At the harmonic transition-state theory on RPBE//rev-vdW-DF2 level, the reaction Ru(C2H5)Cp(CO)2* + O* → Ru(cyclo[CCHCHCHCH])(C2H5)(CO)2* + OH* on Ru(0001) precovered with 5.0 O per nm² (1.59 nm² cell) (remark: may be too fast, as any rise to the separated fragments isn't counted) shows a log₁₀(k1/s⁻¹), forward step, per site with θ = 1 for each adsorbed reactant, T = 200 °C of 2.3. At the harmonic transition-state theory on optB88-vdW//rev-vdW-DF2 level, the dissociation of adsorbed CH3CH2CH2 into adsorbed CH3CHCH2 and H on Ir(100) (remark: the same calculation in rev-vdW-DF2 missed its lab check on barriers) shows a base-10 logarithm of the forward reaction rate constant in s⁻¹ at 200 °C of 10.5, a base-10 logarithm of the forward reaction rate constant in s⁻¹ at 300 °C of 10.8, a base-10 logarithm of the forward reaction rate constant in s⁻¹ at 400 °C of 11.1 and a common logarithm of the rate constant of the back reaction in s⁻¹ per site, at 300 °C and unit coverages of 5.2. According to harmonic transition-state theory on r²SCAN+rVV10//rev-vdW-DF2, the loss of one H atom from adsorbed CH3O to the Hf/N-terminated HfN(100) surface, leaving HCHO* and H* (remark: the same calculation in rev-vdW-DF2 missed its lab check on barriers) has a base-10 logarithm of the forward reaction rate constant in s⁻¹ at 200 °C of -1.8, a base-10 logarithm of the forward reaction rate constant in s⁻¹ at 300 °C of 0.6, a base-10 logarithm of the forward reaction rate constant in s⁻¹ at 400 °C of 2.3 and a common logarithm of the rate constant of the back reaction in s⁻¹ per site, at 300 °C and unit coverages of 1.2. At the harmonic transition-state theory on optB88-vdW//rev-vdW-DF2 level, *RuCl4 + *H → *RuCl3 + *HCl on the mixed Al/Ru-terminated RuAl(110) surface (remark: the same calculation in rev-vdW-DF2 missed its lab check on barriers; only an estimate, as no saddle converged) shows a log₁₀(k1/s⁻¹), forward step, per site with θ = 1 for each adsorbed reactant, T = 200 °C of -9.6, a log₁₀(k1/s⁻¹), forward step, per site with θ = 1 for each adsorbed reactant, T = 300 °C of -5.2, a log₁₀(k1/s⁻¹), forward step, per site with θ = 1 for each adsorbed reactant, T = 400 °C of -2.1 and a common logarithm of the rate constant of the back reaction in s⁻¹ per site, at 300 °C and unit coverages of 10.5. According to harmonic transition-state theory on optB88-vdW//rev-vdW-DF2, the formation of Al(CH3)2* and Cl* from Al(CH3)2Cl* on the Al/Ni-terminated NiAl(110) slab with CO preadsorbed at a surface density of 8.5 nm⁻² (0.94 nm² cell) (remark: the same calculation in rev-vdW-DF2 missed its lab check on clean surfaces' barriers; the saddle has no imaginary mode on a rigid slab; may be too fast, as any rise to the separated fragments isn't counted) has a base-10 logarithm of the forward reaction rate constant in s⁻¹ at 200 °C of 9.4, a base-10 logarithm of the forward reaction rate constant in s⁻¹ at 300 °C of 10.1 and a base-10 logarithm of the forward reaction rate constant in s⁻¹ at 400 °C of 10.5. At the harmonic transition-state theory on RPBE//rev-vdW-DF2 level, the reaction Al(N(CH3)2)2Cl* → Al(N(CH3)2)2* + Cl* on Al/Cu-terminated θ-CuAl2(101) shows a base-10 logarithm of the forward reaction rate constant in s⁻¹ at 200 °C of 9.4, a base-10 logarithm of the forward reaction rate constant in s⁻¹ at 300 °C of 10.2, a base-10 logarithm of the forward reaction rate constant in s⁻¹ at 400 °C of 10.8, a common logarithm of the rate constant of the back reaction in s⁻¹ per site, at 300 °C and unit coverages of 13.1 and a base-10 logarithm of the reactive sticking coefficient at 300 °C of -2.1. According to harmonic transition-state theory on r²SCAN+rVV10//rev-vdW-DF2, the reaction Co(iPr-amd)2* → Co(CH3CH(CH3)NC(CH3)NC(CH3)CH3)(iPr-amd)* + H* on Co/Si-terminated CoSi(100) precovered with 2.6 CH3 per nm² (1.56 nm² cell, iPr-amd: N,N'-diisopropylacetamidinate) (remark: the same calculation in rev-vdW-DF2 missed its lab check on clean surfaces' barriers; a bond is so stretched that an adsorbate may be little more than its pieces; the energy of spin polarization is rev-vdW-DF2's; the barrier may be far too high, as the path may not begin at the reactant's lowest pose; the slab's lower magnetic state isn't used; may be too fast, as any rise to the separated fragments isn't counted; may be bound too weakly, as this method favours another spin) has a base-10 logarithm of the forward reaction rate constant in s⁻¹ at 200 °C of 3.0, a base-10 logarithm of the forward reaction rate constant in s⁻¹ at 300 °C of 4.9 and a base-10 logarithm of the forward reaction rate constant in s⁻¹ at 400 °C of 6.2. According to harmonic transition-state theory on RPBE//rev-vdW-DF2, *CH3CH2OH → *CH2CH2OH + *H on CH2CHCH2*-precovered Mo(110), 2.7 CH2CHCH2* nm⁻² (1.12 nm² cell) (remark: the reactant is unbound in this method, so this means little) has a base-10 logarithm of the forward reaction rate constant in s⁻¹ at 200 °C of 3.7, a base-10 logarithm of the forward reaction rate constant in s⁻¹ at 300 °C of 5.2 and a base-10 logarithm of the forward reaction rate constant in s⁻¹ at 400 °C of 6.3.